First-principles data

At the vdW-DF-C09 level, the Ti-Cr-Mo-Pt compound Ti4CrMoPt2 [P4/mmm] (remark: doubtful: it includes the strain energy of another functional's geometry) shows a ΔE_f of -0.59 eV/atom.
At the r²SCAN+rVV10 level, B3N2As [R32] shows a ΔE_f of -0.58 eV/atom.
According to r2SCAN, Ta7V [Pmmm] (+0.8% biaxial strain in the (100) plane) has an average volume per atom of 17.7 Å³/atom.
According to HSE12s, the Sr-Al compound Sr3Al [P4/mmm] has a C13 of 11.94 GPa, a C33 of 23.52 GPa, a C44 of 15.51 GPa, a v_L (polycrystal) of 3.457 km/s, an isotropic aggregate V_S of 2.070 km/s and a Debye temperature Θ_D from the average sound velocity of 194.0 K.
In experiments on Fe2O3 (γ), the saturation moment per atom is 0.472 μB (4.2 K). According to rMS-RPBEl, post-perovskite Fe2O3 has a magnetization M of 1.92 Bohr magnetons per atom.
According to SCAN, the zirconium nickel germanide ZrNiGe [P4/nmm] has a calculated E_g of 0.00 eV.
At the r2SCAN level, Hf5Mn4Cu [P4/mmm] (-1.2% uniaxial strain along [110]) shows a DOS near E_F (about ±0.2 eV) of 0.866 states/eV per atom, a spin polarization around the Fermi energy of -46.39 % and a max. atomic spin moment m_s of 1.413 μ_B.
At the r2SCAN level, the Ti-Fe-Cu compound Ti2FeCu9 [P4/mmm] (remark: doubtful) shows a ΔE_f of 0.14 eV/atom.
According to PBEsol, Cd2Na2RbCsO4 [C2] (biaxially strained by -2.4% in the (001) plane) has a conduction-band effective mass of 0.30 m0.
According to MS2, a 2D slab of ReTaS2Se2 has a calculated minimum vertical band gap of 1.501 eV.
At the SCAN level, the calcium manganese iodide Ca2MnI6 [R-3] (remark: doubtful: it includes the strain energy of another functional's geometry) shows a ΔE_f of -1.63 eV/atom.
According to mBEEF, V3HfC3Si [R3m] (in the HfTa3C3Si lattice) has a DOS near E_F (about ±0.2 eV) of 0.773 states/eV per atom.
Measurements on unstrained MnSi (B20, P213) find a saturation moment per atom of 0.2 μB (spontaneous moment per Mn; helimagnetic in zero field). At the PBEsol level, B20 MnSi [P213] (+1% biaxial strain in the (110) plane, other dimensions held) shows a magnetization M of 0.47 Bohr magnetons per atom.
At the r2SCAN level, AgCuHgSnTe4 [I-4] (+3% uniaxial strain along [100]) shows an average volume per atom of 32.2 Å³/atom.
According to LDA, the Ta-Au compound TaAu5 [P4/mmm] (-0.75% [100] uniaxial strain) has a calculated E_g of 0.00 eV.
At the PBEsol level, FeCuBi2O6 [R3] (remark: not the ground state) shows a ΔE_f of -1.16 eV/atom.